Computed values

- Gd-doped tetragonal (P42/nmc) ZrO2 with Gd on 12.5% of cation sites and compensating vacancies on 3.12% of O sites, in-plane lattice fixed to the polar phase's (001) plane at -2% biaxial strain, most stable orientation of this phase, one Zr28Gd4O62 special quasirandom structure: DFT-LDA (remark: the same calculation in r2SCAN+rVV10 missed its lab check) mean static permittivity (at fixed strain) 31.4, static permittivity normal to the film (at fixed strain, with its fourfold axis along the film's normal) 26.1, lowest principal static permittivity (at fixed strain) 26.1, middle principal static permittivity (at fixed strain) 32.8, highest principal static permittivity (at fixed strain) 35.3